First-principles data

With HSE06 hybrid DFT, we obtain for AlBO3 (space group C2/c) a calculated smallest direct gap of 6.93 eV.

With HSE06+D3, we obtain for MnAuNbS4 (space group I222) a calculated smallest direct gap of 1.87 eV and a mass per unit volume of 4.96 g/cm³.

With HSE06 hybrid DFT, we obtain for LiMnMoO4F (space group Cc) a calculated smallest direct gap of 3.34 eV and a calculated band gap with SOC of 3.31 eV.

With HSE06 hybrid DFT, we obtain for CuMg2InTe4 (space group I-42m) a calculated smallest direct gap of 1.75 eV.

Calculations on Sc2TcO5 (space group C2/c) with HSE06 hybrid DFT yield a calculated smallest direct gap of 2.82 eV and a calculated band gap with SOC of 2.46 eV.

Calculations on Cs3Tl2Pb4 (space group Immm) with HSE06 hybrid DFT yield a calculated smallest direct gap of 0.94 eV and a calculated band gap with SOC of 0.71 eV.

Calculations on BaMn3S4 (space group Pbcm) with r2SCAN meta-GGA yield a calculated smallest direct gap of 1.85 eV.

Calculations on Zr3N4 (space group Pnma) with r2SCAN meta-GGA yield a calculated smallest direct gap of 0.20 eV. As measured, Zr3N4 (cubic (c-Zr3N4), I-43d) has a band gap of 1.6 eV.

With r2SCAN meta-GGA, we obtain for ZnZrO3 (space group Pca21) a calculated smallest direct gap of 3.85 eV.

Calculations on TlRuO4 (space group P21/c) with r2SCAN meta-GGA yield a calculated smallest direct gap of 0.65 eV.

Calculations on NiW2O7 (space group P1) with r2SCAN+U+rVV10 yield a calculated smallest direct gap of 0.79 eV.

With r2SCAN+rVV10, we obtain for NaScTe2 (space group P63/mmc) a calculated smallest direct gap of 1.50 eV.

Calculations on TiVO3 (space group R-3) with r2SCAN+U yield a calculated smallest direct gap of 1.24 eV.

With r2SCAN+U+rVV10, we obtain for BiTi2O5 (space group Pbam) a calculated smallest direct gap of 0.68 eV.

With HSE06 hybrid DFT, we obtain for MgMo3Co4Ge4 (space group P-43m) a calculated smallest direct gap of 1.06 eV.

With r2SCAN+rVV10, we obtain for RuSe2 (space group P21/m) a calculated smallest direct gap of 0.40 eV.